At the r²SCAN+rVV10 level, C5H8LiNO4 (P1, #1) shows a formation energy per atom of -0.74 eV/atom.
According to DFT-HSE06, Sn2Se3 (Pnma, #62) has a theoretical min. direct gap of 0.85 eV, a theoretical SOC-corrected band gap of 0.64 eV and a theoretical min. direct gap (incl. SOC) of 0.84 eV.
At the DFT-r2SCAN level, Y3Rh2Sn (P4/mmm, #123) shows a volume-specific absorption cross-section σ_abs/V of a small sphere in H₂O (400–700 nm) of 17 μm²/μm³ and a volume-specific absorption cross-section σ_abs/V of a small sphere in H₂O (700–1350 nm) of 6.3 μm²/μm³.
At the DFT-r2SCAN level, Ca5AgAu2 (I4/mcm, #140) shows a cell volume per atom of 28.6 Å³/atom.